r2SCAN on r2SCAN+rVV10 geometries gives intact adsorbed BCl3 on Ru(0001), with a quarter layer of O in hcp hollows (2×2) (coverage 0.99 per nm²) (remark: at best metastable, as a reacted form is lower) a work function Φ of the adsorbate/substrate system of 5.40 eV.